formula; space group; functional; result
CaAgPaS4; Imma, no. 74; r2SCAN+rVV10; "electron mass (along a) 3.0 m_e; electron mass (along b) 3.5 m_e"
CaScAu2Ga2; P-3m1, no. 164; r2SCAN meta-GGA; "unscreened plasma energy of free electrons 4.72 eV; least unscreened plasma energy over polarisations 4.37 eV; lowest plasmon 12.62 eV; sunlight absorbed by an opaque piece 48 %; daylight through a 10 nm film 27 %; width of hyperbolic range 0.00 eV"